We ran DD-PBE0 on HSE06 geometries on Fe_i in c-Si (charge +1, spin 3/2, about C3v symmetry, nucleus: Si with 4 Si at 2.35 to 2.36 Å, 4.56 Å from the atom with the most spin, mean of 3 alike) (remark: the isotropic part lacks core polarization) and found that its ²⁹Si isotropic hf coupling (A_xx + A_yy + A_zz)/3 is -3.08 MHz and its ²⁹Si anisotropic HFCC A_aniso (A∥ = A_iso + 2A_aniso) is -0.47 MHz.